First-principles data

According to HSE06+D3(BJ), the A-Gd₂O₃(0001) surface (11.7 Å thick) has an ionization energy of 6.92 eV.